First-principles data

Crystal & Space group & Method & Result & experimental value \\
\hline
NiAl3 & Pnma, #62 & r²SCAN & modulus of rigidity (G) 73 GPa; Young's modulus E 184 GPa & Young's modulus = 138 GPa (single crystal, whisker, along its axis, median) \\
CsVN2 & Fd-3m, #227 & r²SCAN & crystal density 4.89 g/cm³; E_hull (compound itself excluded from the hull) -198 meV per atom; cohesive energy Ec 4.70 eV per atom & - \\